Computed values

When MeCp adsorbed on Hf/N-terminated HfN(100) is calculated with rev-vdW-DF2, the net charge of the adsorbed species by Bader analysis is -0.69 e, the ΔΦ_ads at an area of 1.03 nm² per adsorbate is 0.10 eV and the harmonic ν_max of the adsorbate is 3095 cm-1.

When an O atom (of a hydroxyl; neighbours Ga at 2.06 Å (which has 5 O), Zn at 2.14 Å (5 O), In at 2.17 Å (6 O); H at 0.964 Å; 0.96 Å from the defect) at interstitial H (charge +1; as a hydroxyl; nearest metals Ga at 2.3 Å, In at 2.5 Å, Ga at 2.5 Å, Zn at 2.6 Å and Ga at 2.7 Å) in amorphous InGaZnO4 (cooled at 270 K/ps) (1 eV broadening, energy scale calibrated to ZnO's measured peak) is calculated with r2SCAN with a full core hole (remark: such values missed their lab check; a learned potential made the glass), the photon energy at which the O K-edge absorption cross section first reaches 0.25 Mb is 533.60 eV, the E_centroid (O K-edge XAS, 528–548 eV) is 539.63 eV, the energy of the 1st of 3 peaks in the oxygen K-edge X-ray absorption spectrum is 535.5 eV, the photon energy of O K-edge absorption peak 2 of 3 is 541.2 eV and the O K-edge XANES peak position (peak 3 of 3) is 544.7 eV.